{"compound": "amorphous SiO2", "system": "one triplet O2 molecule, at one cell's bottleneck, in a ring of 9 Si and 9 O atoms, centred 2.66 Å from the nearest atom of the undisturbed glass, closest contact O to O 2.73 Å, at the transition state", "method": "r²SCAN+rVV10", "remark": "a learned potential made the glass; the search can miss sites where the gas takes an electron or reacts", "net AIM charge on the molecule [e]": -0.02, "fraction of the free-molecule spin retained on the molecule": 0.99, "intramolecular bond distance [Å]": 1.225, "largest single-atom displacement of the glass network [Å]": 0.14, "strain energy stored in the glass [eV]": 0.03}
{"compound": "electron-impact ion-pair formation from gas-phase Li(O₂CH) giving Li⁺ + O₂CH⁻", "method": "ωB97M-V//ωB97X-D3(BJ)", "remark": "not checked against measurements", "thermochemical onset at 0 K [eV]": 7.25}
{"compound": "gaseous ZrCl2Br2", "system": "name: dibromodichlorozirconium", "method": "ωB97X-D3(BJ)", "Hirshfeld atomic charge of Zr [e]": 0.56, "per-atom Cl Hirshfeld charge [e]": -0.15, "per-atom Br Hirshfeld charge [e]": -0.13}
{"compound": "Al self-diffusion along the Σ9 (221)[1-10] symmetric tilt grain boundary in fcc Al", "method": "r²SCAN", "remark": "this method missed its lab check", "vacancy formation energy of Al [eV]": 0.52, "Al self-interstitial formation energy [eV]": 0.80}
{"compound": "CCCCC adsorbed on Si-terminated tetragonal WSi2(112)", "method": "optB88-vdW//rev-vdW-DF2", "remark": "the same calculation in rev-vdW-DF2 missed its lab check; the surface itself rearranges", "reaction energy of formation from gaseous CH₄ and gaseous H₂ [eV]": 8.40}
{"compound": "amorphous ternary oxide containing indium and zinc in a mole ratio of 1 to 1", "system": "Zn atom (bonded to 5 O; 3.64 Å from the defect) at an O vacancy (charge 0; the missing O was bonded to 3 In and 1 Zn; nearest metals In at 2.0 Å, In at 2.4 Å, Zn at 2.6 Å, In at 2.8 Å and Zn at 3.4 Å)", "method": "HSE06 on r²SCAN geometries", "remark": "such values missed their lab check; a learned potential made the glass", "zinc-67 quadrupolar coupling C_Q [MHz]": 8.6}
{"compound": "amorphous HfO₂ surface with an OH density of 6.7 nm⁻²", "system": "reaction HfCl4 → HfCl3* + Cl* at a full inhibitor layer of trimethoxy(phenyl)silane (bound by SiPh(OMe)3 + H* → SiC8H11O2* + CH4O; 2.5 per nm²), supercell area 1.19 nm², p_gas = 10 Pa", "method": "transition-state theory on rev-vdW-DF2//r²SCAN+rVV10", "remark": "not checked against measurements; an unconfirmed saddle; one patch of a glass that a learned potential made; with estimated vibrations", "log10 of the rate constant from the adsorbed state in s⁻¹ at 250 °C": -6.7}
{"compound": "dissociative ionization of gas-phase NiCl(OH) by electron impact to give Ni(OH)⁺ + Cl + 2e⁻", "method": "B2GP-PLYP-D3(BJ)//ωB97X-D3(BJ)", "remark": "not checked against measurements", "thermochemical onset at 0 K [eV]": 12.58}
{"compound": "the reaction cyclo[CH(SiH)CHCHCHCH]* → (Cp)* + SiH* on Sc/Si-terminated ScSi(010) (axes c < a < b)", "method": "rev-vdW-DF2", "remark": "not checked against measurements; the program warned about an electronic state", "energy of reaction with all species adsorbed separately [eV]": -1.33}
{"compound": "Si(111), with one H on each top Si atom, after adsorbing 3.5 HCl per nm²", "system": "1.15 nm² cell", "method": "rev-vdW-DF2//r²SCAN+rVV10", "remark": "a rebuilt layer, which a real surface needn't reach; r2SCAN+rVV10 missed its lab check on level shifts", "surface-modification-induced change in vacuum level relative to the electrostatic potential at the slab center [eV]": 0.43}
{"compound": "Re segregated at the Σ7 (213̄0)[0001] symmetric tilt grain boundary in hcp Ru", "system": "solute at the Ru site with the most free volume, 1 atom per 0.61 nm²", "method": "r²SCAN", "remark": "this method missed its lab check", "segregation energy relative to a substitutional site in bulk Ru (negative = favorable segregation) [eV]": 0.13}
{"compound": "Y,F-codoped polar orthorhombic ZrO₂ (Pca2₁) with Y on 6.25% of cation sites and F on 3.12% of anion sites", "system": "σ = 0, Zr₃₀Y₂O₆₂F₂ SQS (one configuration), monodomain, direction 1 = longest axis, direction 3 = +P defined from the fluorite structure", "method": "r²SCAN+rVV10", "remark": "not checked against measurements", "elastic modulus C44 [GPa]": 85, "elastic modulus C55 [GPa]": 85, "elastic modulus C66 [GPa]": 119}